amorphous-phase InGaZnO4, O atom (bonded to 1 In, 1 Ga and 2 Zn; 3.07 Å from the defect) at interstitial H (charge -1; as H on metal; nearest metals In at 1.9 Å, Ga at 2.0 Å, Zn at 2.6 Å, Ga at 3.1 Å and Zn at 3.4 Å); HSE06 on r²SCAN geometries (remark: such values missed their lab check; a learned potential made the glass; usually not the lowest form at this charge); ¹⁷O quadrupolar coupling constant C_Q 2.86 MHz
amorphous-phase In2O3, O atom (bonded to 3 In; to 4 In without the defect; 2.59 Å from the defect) at interstitial H (charge -1; as a hydroxyl; nearest metals In at 2.7 Å, In at 2.9 Å, In at 2.9 Å, In at 3.0 Å and In at 3.2 Å); HSE06 on r²SCAN geometries (remark: such values missed their lab check; a learned potential made the glass; the structure isn't a minimum in HSE06; it may ionize in a larger cell; metals trap two of the electrons, and in HSE06 such forms are almost never as stable as charge +1; includes a lasting rearrangement of the glass); ¹⁷O quadrupolar coupling constant C_Q -2.33 MHz
amorphous oxide with a metal composition of In:Ga:Zn = 3:1:2, O atom (bonded to 1 In and 2 Ga; to 1 In and 3 Ga without the defect; 2.12 Å from the defect) at an O vacancy (charge 0; the missing O was bonded to 2 In and 1 Ga; nearest metals In at 1.7 Å, In at 2.3 Å, Ga at 2.4 Å, Ga at 3.1 Å and Zn at 3.5 Å); HSE06 on r²SCAN geometries (remark: such values missed their lab check; a learned potential made the glass; it may ionize in a larger cell); ¹⁷O quadrupolar coupling constant C_Q 3.77 MHz
amorphous In-Ga-Zn oxide (In:Ga:Zn = 2:2:1), O atom (bonded to 2 Ga and 1 Zn; 2.95 Å from the defect) at interstitial H (charge +1; as a hydroxyl; nearest metals Ga at 2.3 Å, Ga at 2.3 Å, Zn at 2.4 Å, Zn at 2.5 Å and In at 2.6 Å); HSE06 on r²SCAN geometries (remark: such values missed their lab check; a learned potential made the glass; includes a lasting rearrangement of the glass); ¹⁷O quadrupolar coupling constant C_Q 6.78 MHz
In-Zn-O in the amorphous phase (In:Zn at. ratio 1:3), O atom (bonded to 1 In and 3 Zn; 2.55 Å from the defect) at an O vacancy holding one H (charge -1; as H on metal; the missing O was bonded to 1 In and 3 Zn; nearest metals Zn at 1.5 Å, Zn at 2.0 Å, Zn at 2.1 Å, In at 2.1 Å and In at 3.5 Å); HSE06 on r²SCAN geometries (remark: such values missed their lab check; a learned potential made the glass; it may ionize in a larger cell; metals trap two of the electrons, and in HSE06 such forms are almost never as stable as charge +1); ¹⁷O quadrupolar coupling constant C_Q 3.19 MHz
amorphous oxide with a metal composition of In:Ga:Zn = 10:1:1, O atom (bonded to 2 In and 1 Zn; 2.75 Å from the defect) at interstitial H (charge -1; as H on metal; nearest metals In at 1.8 Å, In at 2.1 Å, In at 2.9 Å, In at 2.9 Å and In at 3.2 Å); r²SCAN (remark: such values missed their lab check; a learned potential made the glass; usually not the lowest form at this charge); ¹⁷O quadrupolar coupling constant C_Q 4.59 MHz; asymmetry ηQ of the quadrupole coupling tensor 0.70
amorphous In-Ga-Zn oxide (In:Ga:Zn = 2:1:2), O atom (of a hydroxyl; neighbours Zn at 1.94 Å (which has 4 O), In at 2.06 Å (5 O); H at 0.979 Å; 0.98 Å from the defect) at interstitial H (charge +1; as a hydroxyl; nearest metals Zn at 2.5 Å, Zn at 2.5 Å, Zn at 2.5 Å, In at 2.6 Å and In at 2.7 Å); r²SCAN (remark: such values missed their lab check; a learned potential made the glass; the structure isn't a minimum in HSE06; the sign means little, as η is near 1); ¹⁷O quadrupolar coupling constant C_Q 5.49 MHz; asymmetry ηQ of the quadrupole coupling tensor 0.93
amorphous In-Ga-Zn oxide (In:Ga:Zn = 2:1:1), O atom (bonded to 1 In, 1 Ga and 1 Zn; 2.66 Å from the defect) at an O vacancy holding two H (charge +2; as one H on metal and a hydroxyl; the missing O was bonded to 2 Ga and 1 Zn; nearest metals Ga at 1.8 Å, Ga at 1.9 Å, Zn at 2.1 Å, Ga at 2.5 Å and Ga at 3.7 Å); LAK on r²SCAN geometries (remark: such values missed their lab check; a learned potential made the glass); ¹⁷O quadrupolar coupling constant C_Q 5.09 MHz
amorphous In-Ga-Zn oxide (In:Ga:Zn = 4:2:3), O atom (bonded to 1 In and 2 Ga; 2.95 Å from the defect) at interstitial H (charge -1; as H on metal; nearest metals In at 2.0 Å, In at 2.0 Å, In at 2.3 Å, Zn at 3.0 Å and Zn at 3.0 Å); LAK on r²SCAN geometries (remark: such values missed their lab check; a learned potential made the glass; usually not the lowest form at this charge; includes a lasting rearrangement of the glass); ¹⁷O quadrupolar coupling constant C_Q 4.80 MHz
amorphous oxide with a metal composition of In:Ga:Zn = 5:1:6, O atom (bonded to 4 In; 3.31 Å from the defect) at an O vacancy holding two H (charge 0; as two H on metals; the missing O was bonded to 1 In and 3 Zn; nearest metals Zn at 1.9 Å, Zn at 1.9 Å, In at 2.1 Å, Zn at 2.2 Å and In at 3.6 Å); LAK on r²SCAN geometries (remark: such values missed their lab check; a learned potential made the glass); ¹⁷O quadrupolar coupling constant C_Q 2.08 MHz
amorphous oxide with a metal composition of In:Ga:Zn = 4:1:1, O atom (bonded to 3 In and 1 Ga at 1.98 to 2.32 Å), defect-free, quenched sample 4; r²SCAN (remark: such values missed their lab check; a learned potential made the glass); ¹⁷O quadrupolar coupling constant C_Q 2.20 MHz; asymmetry ηQ of the quadrupole coupling tensor 0.57
In-Zn-O in the amorphous phase (In:Zn at. ratio 5:1), O atom (bonded to 4 In; 3.90 Å from the defect) at an O vacancy (charge +2; the missing O was bonded to 4 In; nearest metals In at 2.1 Å, In at 2.2 Å, In at 2.3 Å, In at 2.3 Å and In at 3.4 Å); LAK on r²SCAN geometries (remark: such values missed their lab check; a learned potential made the glass; includes a lasting rearrangement of the glass); ¹⁷O quadrupolar coupling constant C_Q -1.31 MHz
amorphous In-Ga-Zn oxide (In:Ga:Zn = 1:4:1), O atom (bonded to 2 In and 1 Ga; 2.71 Å from the defect) at an O vacancy (charge +2; the missing O was bonded to 2 In and 1 Ga; nearest metals Ga at 2.2 Å, In at 2.5 Å, In at 2.6 Å, Ga at 3.1 Å and In at 3.4 Å); LAK on r²SCAN geometries (remark: such values missed their lab check; a learned potential made the glass); ¹⁷O quadrupolar coupling constant C_Q 4.60 MHz
amorphous oxide with a metal composition of In:Ga:Zn = 1:3:6, O atom (bonded to 1 Ga and 3 Zn at 1.87 to 2.25 Å), defect-free, quenched sample 2; r²SCAN (remark: such values missed their lab check; a learned potential made the glass); ¹⁷O quadrupolar coupling constant C_Q 3.44 MHz; asymmetry ηQ of the quadrupole coupling tensor 0.55
amorphous oxide with a metal composition of In:Ga:Zn = 1:2:1, O atom (bonded to 1 In, 1 Ga and 2 Zn; 3.85 Å from the defect) at interstitial H (charge +1; as a hydroxyl; nearest metals Zn at 2.5 Å, Zn at 2.5 Å, Zn at 2.5 Å, Ga at 3.2 Å and Ga at 3.2 Å); r²SCAN (remark: such values missed their lab check; a learned potential made the glass); ¹⁷O quadrupolar coupling constant C_Q 2.80 MHz; asymmetry ηQ of the quadrupole coupling tensor 0.78
amorphous oxide with a metal composition of In:Ga:Zn = 5:1:3, O atom (bonded to 3 In and 1 Zn at 1.99 to 2.27 Å), defect-free, quenched sample 1; r²SCAN (remark: such values missed their lab check; a learned potential made the glass); ¹⁷O quadrupolar coupling constant C_Q -2.34 MHz; asymmetry ηQ of the quadrupole coupling tensor 0.70